According to SevenNet-0 (machine-learned potential), YAlNb$_2$O$_8$ (C2, no. 5) (remark: doubtful: the cell and its end members may not have kept one structure) has a mixing energy relative to YNbO$_4$ and AlNbO$_4$ in the C2/c structure of 69.91 meV/atom.